According to PBE, hexagonal cobalt tin phosphide Co$_{4}$SnP (P-6m2) has a calculated density of 8.752 g/cm3, an average nearest-neighbor distance of 2.375 Å, a lattice constant a of 4.061 Å, a c-axis length of 5.119 Å and a mean distance between the tin site and the 11 closest atoms of 2.578 Å.